We ran r2SCAN+U+rVV10 on Rb2MnCl5 (space group I4mm, no. 107) and found that its E_form is -1.79 eV/atom.